First-principles data

Calculations on LaIr2SnSb [P4/nmm] with PBEsol (remark: without LO-TO splitting) yield a highest Γ-point phonon frequency of 239 cm⁻¹.